Calculated properties

| Crystal | Functional | Remark | Migration barrier of the pair of substitutional Pd and a vacancy on Au sites (along [001]) [eV] | Migration barrier of the pair of substitutional Pd and a vacancy on Au sites (along [1-30]) [eV] |
|---|---|---|---|---|
| Pd diffusion along the Σ5(310)[001] STGB in fcc Au | RPBE | the same calculation in r2SCAN missed its lab check | 0.64 | 0.64 |